clean Cu(111) surface, acetone adsorbed, 0.88 nm² periodic slab model by transition-state theory on optB88-vdW//r²SCAN+rVV10 (remark: not checked against measurements) -> Arrhenius activation energy of molecular desorption (250 °C) 0.40 eV, log10 of the rate constant of molecular desorption in s⁻¹ (150 °C) 10.9, log10 of the rate constant of molecular desorption in s⁻¹ (250 °C) 11.8, log10 of the rate constant of molecular desorption in s⁻¹ (350 °C) 12.4, log10 of the rate constant of molecular desorption in s⁻¹ (450 °C) 12.8